First-principles data

r2SCAN+rVV10 predicts that a vacuum-separated HfO2 (101) slab containing 6 cation planes and constructed from the tetragonal structure (space group P42/nmc) (indexed on a 3.6 × 3.6 × 5.2 Å cell, bare, doped with 1 Nb for Hf and 1 N for O per 45 Å² cell, dopants in the outermost cation layer) (remark: not checked against measurements; the doped film is only metastable) has a site-averaged niobium effective coordination number of 4.2, an avg. bond length (Nb) of 1.940 angstrom, an average Bader charge of Nb of 2.69 e, a mean number of cations bound to N of 4, an avg. bond length (N) of 2.150 angstrom and an average Bader charge of N of -1.60 e.